Computed values

Mo3C2 (space group Pnma, #62) by MACE-MPA-0 (machine-learned potential) → formation energy from the elements -0.04 eV/atom [experiment: Mo3C2 (phase not stated): formation enthalpy = -0.133 eV/atom]
CoNi2Pd2 (space group R3m, #160) by PBEsol → formation energy from the elements 0.08 eV/atom